Calculated properties

Hg2WO4 in C2/c
functional: r2SCAN+U
shear modulus: 20 GPa
Young's modulus: 53 GPa

SnS2 in Fd-3m
functional: r2SCAN+rVV10
shear modulus: 31 GPa
Young's modulus: 76 GPa

Rb₂AgVSe₄ in Fddd
functional: r2SCAN+rVV10
shear modulus: 8 GPa
Young's modulus: 22 GPa

ZnB₄N₄ in P3̄m1
functional: r2SCAN+rVV10
shear modulus: 87 GPa
Young's modulus: 212 GPa

CsBe2I5 in P31m
functional: r2SCAN
shear modulus: 6 GPa
Young's modulus: 14 GPa

Ni₃Ga₃Al in R3m
functional: r2SCAN
shear modulus: 52 GPa
Young's modulus: 141 GPa

FeBe4B in R3m
functional: LDA
shear modulus: 143 GPa
Young's modulus: 348 GPa

BeSiTe₂ in R3m
functional: r2SCAN+rVV10
shear modulus: 19 GPa
Young's modulus: 49 GPa

wurtzstannite Ag₂ZnSnS₄
functional: r2SCAN+rVV10
shear modulus: 16 GPa
Young's modulus: 46 GPa

Ti₂TlC in R3̄m
functional: r2SCAN
shear modulus: 90 GPa
Young's modulus: 221 GPa

AgCd₃ in P6₃/mmc
functional: r2SCAN
shear modulus: 26 GPa
Young's modulus: 70 GPa

Ru2GaGe in Fm-3m
functional: r2SCAN+rVV10
shear modulus: 93 GPa
Young's modulus: 246 GPa

ScNbSn in I4/mmm
functional: r2SCAN
shear modulus: 25 GPa
Young's modulus: 70 GPa

BiInSe₂ in C2
functional: r2SCAN
shear modulus: 6 GPa
Young's modulus: 17 GPa

Hf₃OS₅ in Cm
functional: r2SCAN+rVV10
shear modulus: 25 GPa
Young's modulus: 62 GPa

Ti₃N₃F in P4/mmm
functional: r2SCAN
shear modulus: 145 GPa
Young's modulus: 362 GPa